First-principles data

rev-vdW-DF2 run on CHCN(ads) → CH(ads) + CN(ads) on Mo(110) finished: C···C distance in the TS, breaking bond = 1.97 Å, ν_imag of the transition state (magnitude, slab frozen) = 343 1/cm, Bader charge on the adsorbate in the transition state (net) = -1.93 e, zero-point energy correction to the forward activation energy = -0.05 eV
rev-vdW-DF2 run on CCHC(C)O(ads) → CHC(ads) + CCO(ads) on Ru(10-11) finished: C···C distance in the TS, breaking bond = 2.05 Å, ν_imag of the transition state (magnitude, slab frozen) = 534 1/cm, Bader charge on the adsorbate in the transition state (net) = -1.23 e, zero-point energy correction to the forward activation energy = -0.08 eV
rev-vdW-DF2 run on elementary step CC(CF3)O* + * → CF3CO* + C* on Ir(111) finished: C···C distance in the TS, breaking bond = 2.04 Å, ν_imag of the transition state (magnitude, slab frozen) = 251 1/cm, Bader charge on the adsorbate in the transition state (net) = -0.77 e, zero-point energy correction to the forward activation energy = -0.04 eV